First-principles data

r²SCAN run on TaLaN₂ [#62] finished: plasma frequency = 3.08 eV, r.m.s. Fermi speed = 4.23 ×10⁵ m/s, bulk resistivity × electron mean free path = 23.2 ×10⁻¹⁶ Ω m², smallest principal plasma frequency = 2.53 eV, highest plasma frequency ω_p in any direction = 3.55 eV, product of resistivity and electron mean free path along the most favourable axis = 19.3 ×10⁻¹⁶ Ω m²